AuGaSe$_{2}$ (space group Ibam, orthorhombic), temperature: 600, bands: hse06, carriers: holes, doping: 19 by AMSET without the carriers' screening of phonons (r²SCAN's bands fitted to HSE06's, with spin-orbit coupling) → hole POP scattering rate at 600 K (undoped crystal) 47.0 per ps, thermoelectric power from AMSET for 10¹⁹ holes/cm³ at 600 K 264 uV/K
AgFeO$_{4}$Pt (space group P2/m, monoclinic) by r²SCAN+U → modulus of rigidity 25 GPa, modulus of elasticity in tension 69 GPa
Pt$_{2}$TaZn$_{2}$Zr (space group Pmmn, orthorhombic) by r2SCAN → atomic volume 16.7 Å^3/atom
Al$_{3}$B$_{4}$Be$_{5}$ (space group P$\bar{4}$3m, cubic) by r2SCAN → bulk modulus 146 GPa
As$_{6}$O$_{26}$Sr$_{10}$ (space group P$\bar{3}$, trigonal) by r2SCAN → total magnetic moment per atom 0.00 μB/atom
(20$\bar{2}$3)-oriented Ca$_{3}$Ge$_{2}$Mg$_{6}$Si$_{3}$ surface (space group P6$_{3}$/m, hexagonal) by r2SCAN (remark: may be polar) → surface energy per unit area 0.99 J/m2
NiTaO4 (space group I41md) by r²SCAN+U → maximum on-site magnetic moment 1.17 μ_B, net magnetization 0.18 T, energy by which FM order is favored over the best competing order 38 meV per magnetic atom
Pt2Mo-type MoNi$_{2}$ by r2SCAN → E$_{form}$ -0.04 eV per atom
ordered MgSn$_{0.5}$Si$_{0.5}$N$_{2}$ (space group I$\bar{4}$2m, tetragonal) by r2SCAN → E$_{form}$ -0.86 eV per atom
InTe$_{4}$Tl$_{3}$ (space group I$\bar{4}$2m, tetragonal), temperature: 600, bands: hse06, carriers: electrons, doping: 19 by derived from AMSET without the carriers' screening of phonons (r²SCAN's bands fitted to HSE06's, with spin-orbit coupling), and from the phonons' Boltzmann equation (r²SCAN+rVV10) → n-type zT_max at 600 K with κ$_{lat}$ extrapolated from 300 K 1.64
BO$_{4}$Pa (space group I4$_{1}$/amd, tetragonal) by HSE06 → computed minimum direct band gap 4.38 eV
InNaPb$_{2}$ (space group P4/mmm, tetragonal) by r2SCAN → E$_{form}$ -0.15 eV per atom
AsGaSZn (space group R3m, rhombohedral) by HSE06 → computed band gap 1.85 eV
lithium nitrate (space group R$\bar{3}$c, rhombohedral) by HSE06 → computed minimum direct band gap 5.48 eV
As$_{7}$Cd$_{4}$CeLiMgSr$_{3}$ (space group R3m, rhombohedral) by PBEsol → modulus of rigidity 32 GPa, modulus of elasticity in tension 80 GPa
(0001)-oriented Bi$_{2}$F$_{4}$O surface (space group R$\bar{3}$m, rhombohedral) by r²SCAN+rVV10 → valence band maximum below the vacuum level 6.58 eV